transition-state theory on HSE06-D3(BJ)//r2SCAN+rVV10 gives H2 adsorbed on a full inhibitor layer of CF3COOH (bound by CF3COOH + OH* → C2O2F3* + H2O; 0.7 per nm²) on methylated amorphous SiO2 (a model of SiOCH), with 2.8 Si-CH3 and 1.4 OH per nm² (1.45 nm² cell) (remark: r2SCAN+rVV10 missed its lab check on layers' densities and losses; one patch of a glass that a learned potential made; the slab may have a lower form) a Arrhenius activation energy of molecular desorption (250 °C) of 0.02 eV, a log10 of the rate constant of molecular desorption in s⁻¹ (150 °C) of 11.8, a log10 of the rate constant of molecular desorption in s⁻¹ (250 °C) of 11.9, a log10 of the rate constant of molecular desorption in s⁻¹ (350 °C) of 11.9 and a log10 of the rate constant of molecular desorption in s⁻¹ (450 °C) of 11.9. transition-state theory on optB88-vdW//r2SCAN+rVV10 predicts that dimethylbis(methylcyclopentadienyl)hafnium adsorbed on a full inhibitor layer of aniline (bound by aniline → C6H6N* + ½ H2; 2.0 per nm²) on bare W(110) (1.48 nm² cell) (remark: not checked against measurements; with estimated vibrations) has a Arrhenius activation energy of molecular desorption (250 °C) of 1.05 eV, a log10 of the rate constant of molecular desorption in s⁻¹ (150 °C) of 5.8, a log10 of the rate constant of molecular desorption in s⁻¹ (250 °C) of 8.2 and a log10 of the rate constant of molecular desorption in s⁻¹ (350 °C) of 9.8. transition-state theory on optB88-vdW//r2SCAN+rVV10 predicts that methoxo(methyl)bis(methylcyclopentadienyl)hafnium adsorbed on a full inhibitor layer of butanal (bound by butanal → C4H8O*; 0.9 per nm²) on amorphous Si3N4 with 4.3×10¹⁴ cm⁻² NH2 and 4.3×10¹⁴ cm⁻² NH (1.16 nm² cell) (remark: not checked against measurements; one patch of a glass that a learned potential made; the slab has a lower form; with estimated vibrations) has a Arrhenius activation energy of molecular desorption (250 °C) of 1.29 eV, a log10 of the rate constant of molecular desorption in s⁻¹ (150 °C) of 3.4, a log10 of the rate constant of molecular desorption in s⁻¹ (250 °C) of 6.3 and a log10 of the rate constant of molecular desorption in s⁻¹ (350 °C) of 8.3.